DFT (PBE) run on L12 Ni3Fe finished: bulk elastic modulus = 195 GPa
r²SCAN+rVV10 run on GeSn2SSe2 (#156) finished: bulk elastic modulus = 38 GPa
EAM (force field) run on CoNi2Pd (#119) finished: bulk elastic modulus = 160 GPa
SevenNet-l3i5 (machine-learned potential) run on GdPtHgCd (#216) finished: bulk elastic modulus = 75 GPa
PET-MAD-S 1.6 (machine-learned potential) run on InBPSb (#156) finished: bulk elastic modulus = 77 GPa
PET-OMat-S (machine-learned potential) run on Hf2TiCN2 (Imm2) finished: bulk elastic modulus = 245 GPa
SevenNet-0 (machine-learned potential) run on LiBiO3 (R-3c) finished: bulk elastic modulus = 98 GPa
DFT-LDA run on potassium aluminium tetrafluoride (KAlF4) (#119) finished: bulk elastic modulus = 36 GPa